First-principles data

DFT-PBEsol gives Ga$_{3}$P$_{2}$As (Cm) a mean electron effective mass of 0.16 m_e. rev-vdW-DF2 predicts that Na₂TiMoO₆ (sodium titanium molybdenum oxide) (R3) (-1.5% isotropic strain within the (0001) plane) has a mean electron effective mass of 1.21 m_e. DFT (r2SCAN) gives NaLaHfTiO$_{6}$ (F$\bar{4}$3m) (remark: doubtful) a mean electron effective mass of 0.67 m_e. PBE+D3(BJ) predicts that In3GaSe3S (P3m1) has a mean electron effective mass of 0.09 m_e. PW91 gives ordered Ga$_{0.8}$Al$_{0.2}$As (Cm) (uniaxial strain ∥ [010]: +1%) a mean electron effective mass of 0.03 m_e. DFT-PBEsol predicts that a sheet of Sb2SeTe2 (+1.5% uniaxial strain along a shortest lattice vector) has a mean electron effective mass of 0.10 m_e. PBEsol+U gives K$_{2}$LiVS$_{4}$ (Fddd) a mean electron effective mass of 1.81 m_e. AM05 predicts that Ba$_{3}$In$_{2}$O$_{6}$ (I4/mmm) has a mean electron effective mass of 0.30 m_e. rev-vdW-DF2 predicts that BaCdF$_{4}$ (R$\bar{3}$m) has a mean electron effective mass of 0.53 m_e. DFT (LDA) predicts that GeHfO$_{3}$ (Pm$\bar{3}$m) (pressure: 3 GPa) has a mean electron effective mass of 0.27 m_e. DFT-PBE predicts that La2BiAl3O9 (Cmmm) has a mean electron effective mass of 0.69 m_e. DFT-PBE predicts that KMgSb (P4/nmm) ((110) plane strained biaxially by -4.5%) has a mean electron effective mass of 0.28 m_e.